When a Zn atom (bonded to 4 O; to 5 O without the defect; 1.74 Å from the defect) at an O vacancy (charge 0; the missing O was bonded to 1 In, 1 Ga and 1 Zn; nearest metals Ga at 1.5 Å, Zn at 1.7 Å, In at 2.1 Å, Ga at 2.8 Å and Ga at 3.3 Å) in amorphous InGaZnO4 of low density (5.53 g/cm³) is calculated with DFT-r2SCAN (remark: such values missed their lab check; a learned potential made the glass), the nuclear quadrupole coupling constant C_Q of ⁶⁷Zn is 13.3 MHz and the η (EFG) is 0.28.